According to r2SCAN on HSE06 geometries, N on As's site next to a vacancy of As in zinc-blende GaAs (F-43m) (charge 0, spin 1/2, about C1 symmetry, nucleus: As with 4 Ga at 2.44 to 2.56 Å, 2.56 Å from the atom with the most spin) (remark: this charge is never the stable one; the isotropic part lacks core polarization; in a test radical the isotropic part was over 25% off the all-electron value) has a Fermi contact hyperfine constant of ⁷⁵As of 173 MHz and a ⁷⁵As dipolar hyperfine coupling A_dip (A∥ = A_iso + 2A_dip) of 23.1 MHz.